Computed values

Formula, Space group, System, Theory, Surface energy σ [J/m2]
LaAgTeS, R-3m, "(10-14) surface, ending in AgS over LaTe", r2SCAN+rVV10, 0.46
GeVTe3, P-1, "(101) surface, ending in Te over Ge", r2SCAN+rVV10, 0.40